DFT results

rVV10 predicts that V substituting for Sn (site 2 of 2) in SnS2 (space group R-3m) (1 in 12) has a lattice parameter along the a axis of 3.728 Å, a lattice parameter c of 52.19 Å, an average distance from the dopant site to its 6 nearest neighbors of 2.453 Å and a volumetric strain based on volume per atom of -1.484 %.